Calculated properties

With GGA-PBE, we obtain for monoclinic Ag2PbHfSe4 (C2) a cell volume per atom of 30.8 Å³ per atom.